Computed values

Calculations on IrPt3 [I4/mmm] with RPA@r2SCAN yield an energy of formation of 0.05 eV/atom.
Calculations on hexagonal PtZn2Al [P63/mmc, no. 194] with r²SCAN yield an energy of formation of -0.58 eV/atom.